NiV(PO<sub>4</sub>)<sub>2</sub> (P2<sub>1</sub>/m, no. 11), at 300 K by r²SCAN+U → lattice thermal conductivity κ<sub>L</sub> of an individual 100 nm crystallite along the a axis 6.7 W/(m K), grain-interior phonon thermal conductivity parallel to b at 100 nm grain size 5.9 W/(m K), phonon thermal conductivity in the c direction inside one 100 nm grain 5.5 W/(m K)
C<sub>7</sub>H<sub>5</sub>NO<sub>5</sub>Sr (P-1, no. 2), electrons by r²SCAN + SOC (remark: The electrons are so heavy that they may hop rather than move in bands, which the calculation assumes) → 900 K Seebeck coefficient when doped to 1e+18 carriers per cubic centimeter -791 μV K⁻¹, 900 K Seebeck coefficient when doped to 1e+19 carriers per cubic centimeter -593 μV K⁻¹, 900 K Seebeck coefficient when doped to 1e+20 carriers per cubic centimeter -394 μV K⁻¹, 900 K Seebeck coefficient when doped to 1e+21 carriers per cubic centimeter -194 μV K⁻¹